Calculated properties

Compound  System  Theory  Remark  Result
hydroxylated monoclinic HfO2(-111), with 2.3 terminal OH and 2.3 bridging OH per nm²  reaction Ru(chd)(CO)3 → Ru(chd)(CO)2* + CO (neutral ligand's displacement; chd = 1,3-cyclohexadiene), 1.31 nm² cell  HSE06-D3(BJ)//r2SCAN+rVV10  not checked against measurements  ΔE_ads before reaction (negative if bound) -1.02 eV; net reaction energy including product desorption, from separated reactants to separated products 0.22 eV; reaction energy ΔE, separated reactants → separated products, at the most favorable site found 0.08 eV; reaction energy ΔE, separated reactants → adsorbed products (before desorption) -0.02 eV; desorption energy of the gas-phase product 0.24 eV
bare 4H-SiC(11-20)  etch step CH3F(g) → CH3 (on 1 Si) + F (on 1 Si) (CH3F breaking its C-F bond), simulation cell with a 1.07 nm² cross-section parallel to the surface  HSE06-D3(BJ)//r2SCAN+rVV10  not checked against measurements  adsorption energy of the reactant in the initial state, negative when bound -0.74 eV
hydroxylated hexagonal La2O3(0001) at a coverage of 10.0 OH per nm²  reaction O-HfCl3* + H2O → O-HfCl2(OH)* + HCl (co-reactant's ligand exchange; following O-H* + HfCl4 → O-HfCl3* + HCl; the grafted Hf is bonded to one O and two OH of the surface), cell cross-section 1.20 nm² parallel to the surface  RPBE//r2SCAN+rVV10  not checked against measurements  ΔE_ads before reaction (negative if bound) -0.39 eV; net reaction energy including product desorption, from separated reactants to separated products 0.52 eV; reaction energy ΔE, separated reactants → adsorbed products (before desorption) 0.45 eV; desorption energy of the gas-phase product 0.07 eV
H-covered AlN(0001)  reaction NH2(g) + H* → NH3(g) (abstraction by a radical) at a surface Al atom, H on three top atoms in four, 1.00 nm² cell  rev-vdW-DF2//r2SCAN+rVV10  not checked against measurements  ΔE_ads before reaction (negative if bound) -2.50 eV; net reaction energy including product desorption, from separated reactants to separated products -1.25 eV; reaction energy ΔE, separated reactants → adsorbed products (before desorption) -3.68 eV; desorption energy of the gas-phase product 2.43 eV
(101)-oriented SiO2 in the alpha-cristobalite phase with 4.9 surface F atoms per nm²  etch step (*O)SiF3 + CF4(g) → *OCF3 + SiF4(g) (CF4 breaking the last Si-O back bond; once the site has reacted with 2 HF), computational cell spanning 1.63 nm² in the surface plane  HSE06-D3(BJ)//r2SCAN+rVV10 with a CCSD(T) cluster correction  not checked against measurements  energy of adsorption before reaction (negative = favourable) -0.10 eV; reaction energy ΔE_r (free reactants → free products) 0.01 eV; energy of the adsorbed products relative to the separated reactants -0.19 eV; desorption energy E_des of the volatile product 0.20 eV
Si(100)-(2×1):F with one F per dimer atom  etch step (*Si)2SiF2 + H2O(g) → (*Si)SiF2(OH) + *SiH (H2O breaking the Si-Si back bond; once the site has reacted with 1 F2), computational cell spanning 1.18 nm² in the surface plane  RPBE//r2SCAN+rVV10  not checked against measurements  energy of adsorption before reaction (negative = favourable) 0.01 eV; reaction energy ΔE_r (product relative to isolated reactants) -0.45 eV; ΔE_rxn (separated reactants → product, best site found) -0.44 eV
CaF2 (111) surface  ligand transfer F* + Si(CH3)4 → CH3* + SiF(CH3)3, which hands CH3 to a top Ca atom (originally bonded to 7 F), simulation cell with a 1.52 nm² cross-section parallel to the surface  rev-vdW-DF2//r2SCAN+rVV10  not checked against measurements  adsorption energy of the reactant in the initial state, negative when bound -0.27 eV; reaction energy ΔE = E(separated products) − E(separated reactants) 1.55 eV; reaction energy before product desorption, relative to the separated reactants 1.19 eV; desorption energy of the volatile product 0.36 eV
clean AlAs(110)  reaction Mg(C5H5)2(g) → MgC5H5* + C5H5* (dissociative adsorption; MgC5H5 goes to the As atom and C5H5 to the Al atom) at two bonded surface atoms (bare Al and bare As), 1.36 nm² cell  rev-vdW-DF2//r2SCAN+rVV10  not checked against measurements  ΔE_ads before reaction (negative if bound) -1.07 eV; reaction energy ΔE, separated reactants → product, at the most favorable site found -0.97 eV
hydroxylated α-Al2O3 substrate, (0001) face, bridging OH site density 15.3 nm⁻²  reaction O-H* + W(NtBu)2(NMe2)2 → O-W(NtBu)2(NMe2)* + HNMe2 (first ligand exchange), cell cross-section 1.37 nm² parallel to the surface  r2SCAN+rVV10  not checked against measurements  ΔE_ads before reaction (negative if bound) -0.99 eV; reaction energy ΔE, separated reactants → separated products, at the most favorable site found -1.54 eV
clean Si(001)-2×1  reaction PH3(g) → PH2* + H* (dissociative adsorption) at neighbouring atoms of two dimers in one row (bare Ge and bare Ge), 2.36 nm² cell  RPBE//r2SCAN+rVV10  not checked against measurements; the adsorbed state is at another site  ΔE_ads before reaction (negative if bound) -0.68 eV
(001)-oriented GaAs with a clean c(4×4)α surface  reaction Ga(CH3)3(g) → Ga(CH3)2* + CH3* (dissociative adsorption; Ga(CH3)2 goes to the As atom and CH3 to the Ga atom) at the two atoms of one dimer (bare Ga and bare As), the block's central dimer, A_cell = 1.28 nm²  rev-vdW-DF2//r2SCAN+rVV10  not checked against measurements  ΔE_ads before reaction (negative if bound) -0.47 eV; ΔE_rxn from the separated reactants to the product -1.14 eV
β-Si3N4(0001) with OH and NH coverages of 6.0 and 6.0 nm⁻²  etch step (*N)2(*NH)Si(OH) + HF(g) → (*N)(*NH)SiF(OH) + *NH (HF breaking the Si-N back bond (to *N)), computational cell spanning 1.50 nm² in the surface plane  rev-vdW-DF2//r2SCAN+rVV10  not checked against measurements; the surface is metastable, as it has a lower form  energy of adsorption before reaction (negative = favourable) -0.48 eV; reaction energy ΔE_r (product relative to isolated reactants) 0.07 eV; ΔE_rxn (separated reactants → product, best site found) -0.19 eV
H-terminated Ge(111)  reaction PH3(g) + H* → PH2* + H2(g) (exchange with a surface group; the two bonds swap partners) at a surface Ge atom, cell cross-section 1.25 nm² parallel to the surface  r2SCAN+rVV10  not checked against measurements  ΔE_ads before reaction (negative if bound) -0.13 eV; net reaction energy including product desorption, from separated reactants to separated products -0.35 eV; reaction energy ΔE, separated reactants → adsorbed products (before desorption) -0.37 eV; desorption energy of the gas-phase product 0.02 eV
hydroxylated monoclinic ZrO2(-111), with 4.5 bridging OH per nm²  reaction O-H* + SiMe3(NMe2) → O-SiMe3* + HNMe2 (first ligand exchange), 1.33 nm² cell  RPBE//r2SCAN+rVV10  not checked against measurements  ΔE_ads before reaction (negative if bound) 0.20 eV; net reaction energy including product desorption, from separated reactants to separated products -0.34 eV; reaction energy ΔE, separated reactants → adsorbed products (before desorption) -0.06 eV; desorption energy of the gas-phase product -0.29 eV
bare wurtzite ZnO(10-10)  reaction SiMe3(NMe2) → SiMe3* + NMe2* (dissociative adsorption), 1.34 nm² cell  RPBE//r2SCAN+rVV10  not checked against measurements  ΔE_ads before reaction (negative if bound) -0.13 eV; reaction energy ΔE, separated reactants → product, at the most favorable site found 0.19 eV
β-ZrF4(100)  ligand transfer F* + BCl3 → Cl* + BFCl2, which hands Cl to a top Zr atom (originally bonded to 6 F; already with 2 Cl in place of as many F), 1.54 nm² cell  ωB97M-V//r2SCAN+rVV10  not checked against measurements  adsorption energy of the reactant in the initial state, negative when bound -0.55 eV; reaction energy before product desorption, relative to the separated reactants 0.30 eV